Calculated properties

crystal, system, method, remark, result
unsupported 8-cation-layer HfO2 (110) slab cleaved from the monoclinic P21/c phase, each surface carrying 1 added NH3 per 38 Å², PBEsol on r²SCAN+rVV10 geometries, not checked against measurements; sensitive to the arrangement of H, magnitude of the difference between its faces' vacuum levels 0.00 eV
"hydrogen interstitial defect in a-In-Ga-O, In/Ga = 1/5", "-1 charge state, OH with O bonded to Ga×2 (2.02/2.03 Å), d(H···O) = 1.9 Å to the next O", r2SCAN meta-GGA, a learned potential made the glass; this method's wavenumbers just missed their lab check, harmonic O-H stretch wavenumber 3586 cm-1; O-H bond length 0.973 Å; Bader charge of H 0.59 e